Si (elemental silicon) (space group Fd-3m), ruthenium on the silicon site at the undissociated 60° dislocation, Burgers vector 1/2⟨110⟩, line along ⟨110⟩, glide plane (111), core structure: glide set, with a 5/7 ring and its core atoms paired along the line, one defect per 15.4 Å of line by r²SCAN -> distance between Ru and its closest neighboring atom at the core, charge 0 2.27 Å, Löwdin charge on Ru at the dislocation core in charge state 0 0.12 e, lowest-energy site to core center distance (q = 0) 4.0 Å, Voronoi excess volume, before segregation, of its most favourable core site at charge 0 -5.9 %